Calculated properties

Within the study of adsorption in the RPA (on RPBE's orbitals and structures), the tetragonal Li2Pd2Be (001) surface [I4/mmm] (sites: 2) is found to have a RPA energy of atop CO relative to its most stable non-atop site of 0.00 eV.
Within an optimally tuned hybrid (PBE-based), chalcopyrite BeSnP2 is found to have a tuned short-range Fock exchange fraction α of 21.6 % and a Wannier function spread (tuning orbital) of 6.85 Å².
Within r2SCAN, cubic TiNi12Si3 [Im-3m] is found to have an average volume per atom of 10.6 A^3/atom.
cubic BaPtAl [P2_13] was studied in r2SCAN, where its magnetization M equals 0.00 Bohr magnetons per atom.
orthorhombic La3Si4 [Immm] was studied in r2SCAN, where its enthalpy of formation equals -0.78 eV atom⁻¹.
Ac6AsS5 [P4/mmm] was studied in r2SCAN, where its magnetization M equals 0.00 Bohr magnetons per atom.
Within r2SCAN, the trigonal Al2Rh4O9 (0001) surface [P-3c1] is found to have an ionization potential of 5.06 eV.
Within r2SCAN, TiMo2Al [Fm-3m] is found to have a D_calc of 7.19 g/cc, an energy relative to competing phases of 336 meV per atom, an E_coh of 4.86 eV atom⁻¹ and a N(EF) of 1.43 per eV per atom.